We ran hybrid DFT (HSE06) on the hexagonal ordered W0.5Mo0.5S2 (0001) surface [P-6m2, no. 187] (terminated by S over W, from the bulk band edges) and found that its EA is 4.2 eV.

We ran DFT (r2SCAN) on the (011) surface of Y4Al2O9 [P21/c] (ending in half a plane of O over half a plane of O and Al, from the bulk band edges) and found that its EA is 1.5 eV.

We ran DFT (r2SCAN) on the (0001) surface of trigonal magnesium zinc nitride (MgZn2N2) [P-3m1, no. 164] (terminated by Zn over N, from the bulk band edges) and found that its EA is 3.0 eV.

When the monoclinic Sr4GaCN5 (100) surface [P21/c, no. 14] (terminated by N over C, from the bulk band edges) is calculated with DFT (r2SCAN), the EA is 3.2 eV.

When the (001) surface of GeNTe [C2/m] (ending in Te over Ge, from the bulk band edges) is calculated with hybrid DFT (HSE06), the EA is 3.5 eV.

We ran hybrid DFT (HSE06) on the trigonal Na2N2H18B12 (01-11) surface [P-3m1, no. 164] (terminated by half a plane of H over half a plane of H and H2B, from the bulk band edges) and found that its EA is 1.4 eV.

We ran r2SCAN+rVV10 on the monoclinic C6H6Cl2FeN2S2 (001) surface [C2/c, no. 15] (terminated by S over H, from the bulk band edges) and found that its EA is 2.7 eV.

When the tetragonal In3AgP2Te2 (114) surface [P-4m2, no. 115] (terminated by In over PTe, from the bulk band edges) is calculated with hybrid DFT (HSE06), the EA is 4.5 eV.

When the monoclinic Cu2VO7P (010) surface [Cm, no. 8] (terminated by Cu over 2 O, from the bulk band edges) is calculated with DFT (r2SCAN), the EA is 6.2 eV.

When the trigonal Zn2Ba2O2TeSe (10-10) surface [P3m1, no. 156] (terminated by half a plane of Zn2O2 over BaTe, from the bulk band edges) is calculated with DFT (r2SCAN), the EA is 2.8 eV.

We ran hybrid DFT (HSE06) on the (001) surface of Ba3Zr2Se7 [I4/mmm] (ending in Se over Ba, from the bulk band edges) and found that its EA is 3.8 eV.

We ran hybrid DFT (HSE06) on the (100) surface of orthorhombic calcium platinum oxide (Ca2PtO4) [Pbam, no. 55] (terminated by O over O and Ca, from the bulk band edges) and found that its EA is 3.0 eV.